Computed values

When Pb2TiO(SeO3)2ClF (P21) is calculated with r²SCAN (remark: without LO-TO splitting), the highest phonon wavenumber at q = 0 (without LO–TO splitting) is 873 cm^-1.
When ScNb₃(PO₄)₆ (R3, rhombohedral) is calculated with r²SCAN (remark: without LO-TO splitting), the highest phonon wavenumber at q = 0 (without LO–TO splitting) is 1294 cm^-1.
We ran r²SCAN on La₃BiO₇ (Cmcm, orthorhombic) (remark: without LO-TO splitting) and found that its highest phonon wavenumber at q = 0 (without LO–TO splitting) is 680 cm^-1.
We ran r²SCAN on half-Heusler FeTiTe (remark: without LO-TO splitting) and found that its highest phonon wavenumber at q = 0 (without LO–TO splitting) is 268 cm^-1.